Calculated properties

With DFT (PBEsol), we obtain for Zr2IrZn (P21/m) a near-Fermi-level density of states (DOS, window half-width ≈ 0.2 eV) of 0.510 states/eV per atom.
Calculations on a (0001) slab of Mn3Sn (P63/mmc) (4.2 Å film) with DFT-LDA yield a near-Fermi-level density of states (DOS, window half-width ≈ 0.2 eV) of 1.624 states/eV per atom, a spin polarisation of the electronic states near the Fermi level of 1.24 % and a largest local spin magnetic moment μ_spin of 2.338 μ_B.